First-principles data

InGaZnO4 in the amorphous phase, O atom (bonded to 1 In and 2 Ga; 2.86 Å from the defect) at interstitial H (charge -1; as H on metal; nearest metals Ga at 1.7 Å, Zn at 1.8 Å, Ga at 2.9 Å, Zn at 2.9 Å and Ga at 3.2 Å) by HSE06 on r²SCAN geometries (remark: such values missed their lab check; a learned potential made the glass; usually not the lowest form at this charge) → ¹⁷O quadrupolar coupling constant C_Q 5.23 MHz